Ir$_2$Cu$_2$S$_3$O$_3$ (Cm) by DFT (r2SCAN) => avg. distance from O to its 3 NNs 2.000 Å, avg. distance from S to its 3 NNs 2.277 Å